| Formula | System | Method | Minimum nonbonded O(ads)···Ge(surf) distance [Å] | Largest Δd(C-H) on adsorption [Å] | Largest Δd(C-O) on adsorption [Å] | Largest Δd(O-H) on adsorption [Å] |
|---|---|---|---|---|---|---|
| MeOH adsorbed on Ge(100)-(2×1), with one H on each dimer atom | adsorbed as the whole molecule, 0.78 per square nanometre | r2SCAN+rVV10 | 3.24 | -0.007 | 0.004 | 0.003 |